| Formula | System | Method | Remark | Isotropic average Tr(A)/3 of the ⁶⁹Ga hyperfine tensor [MHz] | Smallest-magnitude principal value of the ⁶⁹Ga hyperfine tensor [MHz] | ⁶⁹Ga hyperfine tensor eigenvalue of second-largest magnitude [MHz] | ⁶⁹Ga HFC tensor principal value of greatest magnitude [MHz] |
|---|---|---|---|---|---|---|---|
| amorphous InGaZnO4 | Ga atom (neighbours O at 1.82, 1.86 and 1.90 Å; H at 1.60 Å; nearest metal In at 3.17 Å; 1.6 Å from the defect) at an O vacancy holding one H (charge 0; as H on metal; the missing O was bonded to 1 In, 1 Ga and 1 Zn; nearest metals Ga at 1.8 Å, In at 2.0 Å, Zn at 2.5 Å, Zn at 2.8 Å and Ga at 3.6 Å) | HSE06 on r2SCAN geometries | not checked against measurements; a learned potential made the glass; it may ionize in a larger cell; this method's Ga and In couplings were 30 to 70% too small in two measured radicals; the isotropic part lacks core polarization; this form is never the stable one in HSE06 | -78.0 | -64.0 | -83.0 | -88.0 |